First-principles data

Sc₂GaSi (space group P2₁/m)
functional: r²SCAN
volume: 19.0 Å³/atom

La2Ge2Se (space group R-3m)
functional: r2SCAN+D4
volume: 25.8 Å³/atom